In the lab, unstrained Ag (Fm-3m) shows an electron–phonon coupling constant of 0.13 (recommended thermodynamic lambda). Within PBEsol, Ag (space group Fm-3m) (+3% shear strain between [001] and [110]) is found to have an electron-phonon coupling parameter of 0.122 and a 300 K electron mean free path of 52.49 nm.
delta-Al3Ni2 (space group P-3m1, trigonal) (uniaxial [0001] strain of +2%) was studied in PBEsol, where its basal-plane resistivity due to electron-phonon scattering at 300 K equals 4.778 uOhm cm, its ρ_ph(300 K) along c equals 6.886 uOhm cm, its electron-phonon coupling parameter equals 0.139 and its 300 K electron mean free path equals 28.17 nm.